First-principles data

r²SCAN+D4 predicts that Br substituting for S (site 3 of 3) in a sheet of In2S3 (1 in 12) (remark: doubtful) has a work function φ of 4.23 eV.